DFT results

Crystal & Space group & Case & Method & Average electron effective mass [m₀] \\
\hline
MgSnGe$_{2}$O$_{4}$ & I4mm & - & LDA & 0.63 \\
Pb3NbPO8 & R3m & on the lattice of Pb3VPO8 & vdW-DF-cx & 0.62 \\